Calculated properties

When gaseous CoCl(CO)4 is calculated with PBE0-D3(BJ) (remark: a ground state's spin is unsure), the Co-L bond length (L bound through Cl) is 2.244 angstrom, the shortest Co-C bond length (center to ligand) is 1.756 angstrom, the maximum Co-C distance between the central atom and its ligands is 1.816 angstrom, the partial charge on the central Co from IAO population analysis is 0.70 e and the net atomic charge of the central cobalt atom by Bader partitioning is 0.73 e.